Simulation summary

Task: estimate the r2SCAN on HSE06 geometries result for a vacancy of Ti in rutile TiO2 [P42/mnm] (charge 0, spin 1, about C1 symmetry, nucleus: O with 1 O at 1.21 Å and 2 Ti at 2.41 to 2.61 Å, 1.21 Å from the atom with the most spin) (remark: the state is in doubt).
Answer: ¹⁷O quadrupolar coupling constant C_Q -10.0 MHz and ∫(ρ↑ − ρ↓) dV over the atom's Voronoi cell 0.818 electrons

Q: What does r2SCAN-D4/SMD//B3LYP-D4 give for H₂O₂ + As(OH)₂(OAs(OH)₂) → As(OH)₂(OOH) + As(OH)₃ (in water) (purely implicit solvation in pure water, undissociated molecules at 1 M) (remark: checked against only a few measurements)?
A: The Gibbs free energy change for the reaction at 25 °C is -10.8 kJ/mol.

Task: estimate the DFT-r2SCAN result for polar orthorhombic (Pca21) ZrO₂ with Ba on 6.25% of the cation sites and compensating vacancies on 3.12% of the O sites (single-domain (001) epitaxial film at -2% in-plane biaxial strain, single Zr₃₀Ba₂O₆₂ SQS, 1 ∥ long axis, 3 ∥ polarization defined relative to the fluorite phase) (remark: not checked against measurements).
Answer: elastic constant C11 381 GPa, elastic constant C22 315 GPa, elastic constant C33 348 GPa, elastic constant C23 121 GPa, elastic constant C13 117 GPa and elastic constant C12 158 GPa

Task: estimate the transition-state theory on optB88-vdW//r2SCAN+rVV10 result for the reaction Mo(MeCp)(CO)2(NO) → O* + C8H7MoNO2* (Mo(MeCp)(CO)2(NO) = dicarbonyl(methylcyclopentadienyl)(nitrosyl)molybdenum) at a full inhibitor layer of acetylacetone (enol) (bound by Hacac → C5H7O2* + ½ H2; 3.4 per nm²) on bare TiN(100) slab (10 Pa gas pressure, 1.78 nm² cell) (remark: not checked against measurements; its electronic state is in doubt; with estimated vibrations).
Answer: Arrhenius activation energy at 250 °C, relative to the adsorbed state 1.77 eV and log10(k/s⁻¹) from the adsorbed state at 250 °C -6.6

Q: What does r2SCAN+rVV10 give for Zr(NMe2)4 adsorbed on fluorinated monoclinic HfO2(-111), with 18.3 F per nm² (molecular adsorption, coverage 0.76 nm⁻²) (remark: the surface is metastable, as it has a lower form; a bond of the surface opens)?
A: The surface deformation energy is 2.21 eV, the E_def(adsorbate) is 1.94 eV, the interaction energy between the distorted adsorbate and distorted surface is -6.94 eV and the nonlocal correlation contribution to the adsorption energy (dispersion) is -0.99 eV.

Q: What does DFT-r2SCAN give for an O atom (bonded to 2 Ga and 2 Zn; 2.83 Å from the defect) at interstitial H (charge -1; as H on metal; nearest metals Zn at 1.7 Å, Ga at 1.8 Å, Zn at 2.7 Å, Ga at 2.9 Å and Zn at 3.0 Å) in InGaZnO₄ in the amorphous phase (remark: such values missed their lab check; a learned potential made the glass; usually not the lowest form at this charge)?
A: The ¹⁷O NMR quadrupolar coupling parameter C_Q is 4.25 MHz and the electric field gradient asymmetry parameter is 0.31.

Task: estimate the transition-state theory on HSE06-D3(BJ)//r2SCAN+rVV10 result for the reaction O-[C4H12NSi]* + Ru(EtCp)2 → O-Ru(EtCp)* + [C4H12NSi]EtCp (Ru(EtCp)2 = bis(ethylcyclopentadienyl)ruthenium) at a full inhibitor layer of bis(dimethylamino)dimethylsilane (bound by SiMe2(NMe2)2 + H* → SiC4H12N* + C2H7N; 3.1 per nm²), less one molecule per cell, on a-Ta₂O₅ (4.7 OH/nm²) (10 Pa gas pressure, 1.27 nm² cell) (remark: not checked against measurements; from a constrained structure, not a true saddle; one patch of a glass that a learned potential made; the slab has a lower form; with estimated vibrations).
Answer: log10(k/s⁻¹) from the adsorbed state at 250 °C -38.0

Task: estimate the PBEsol + transition-state theory with r2SCAN vibrations result for the Si adatom on Si-terminated MnP-type RhSi(011) (ideal cut, lowest-energy termination) (remark: the same calculation in r2SCAN missed its lab check on pure metals' adatoms).
Answer: log10 of the [100]-direction defect diffusion coefficient in cm²/s at 300 °C -14.5, log₁₀ δD (surface mass transport, cm³/s, 100 °C, along [100], stoichiometric) -35.6, log₁₀ δD (surface mass transport, cm³/s, 300 °C, along [100], stoichiometric) -26.4 and log₁₀ δD (surface mass transport, cm³/s, 400 °C, along [100], stoichiometric) -23.9

Q: What does scalar-relativistic MP2 give for the Be + Cd system (two neutral atoms in free space) (lowest-energy state found, classical scattering from the repulsive branch, as a function of c.m. collision energy) (remark: not checked against measurements; less sure, as one determinant describes the pair poorly)?
A: The σ_m at 100 eV is 2.36 Å², the σ_m at 300 eV is 1.30 Å², the σ_m at 1000 eV is 0.566 Å² and the σ_m at 3000 eV is 0.237 Å².

Task: estimate the DFT-r2SCAN result for an O vacancy with added H and F near the interface of amorphous HfO2 on amorphous In2O3 (0.6 Å into the amorphous In2O3 from interface 1) (remark: one site in one model; one charge is only metastable; the glass itself may hold the carrier; its depth differs with its charge; the same calculation in HSE06 missed its lab check).
Answer: (+2/0) charge transition level above the VBM of amorphous In₂O₃ 2.10 eV

Q: What does rev-vdW-DF2//r2SCAN+rVV10 give for the reaction [C5H13O2Si]* + Ru(chd)(CO)3 → [C5H13O2Si]Ru(chd)(CO)2* + CO (Ru(chd)(CO)3 = tricarbonyl(1,3-cyclohexadiene)ruthenium) at a full inhibitor layer of trimethoxy(propyl)silane (bound by Si(nPr)(OMe)3 + H* → SiC5H13O2* + CH4O; 2.8 per nm²), less one molecule per cell, on a-SiO₂ (4.1 OH/nm²) (1.45 nm² supercell) (remark: not checked against measurements; one patch of a glass that a learned potential made; the separated products may be too high; the slab has a lower form)?
A: The energy of the separated products relative to the separated reactants is 1.01 eV.

Q: What does DFT-r2SCAN give for Si on Ge's site next to a vacancy of Ge in rutile GeO2 [P42/mnm] (in its lowest form at each charge) (remark: not checked against measurements)?
A: The (-2/-3) thermodynamic transition level above the valence band edge is 0.94 eV, the pressure coefficient of the (-2/-3) transition level relative to the valence band maximum is 18 meV/GPa and the pressure coefficient of the depth of the (-2/-3) charge transition level below the conduction band edge is 33 meV/GPa.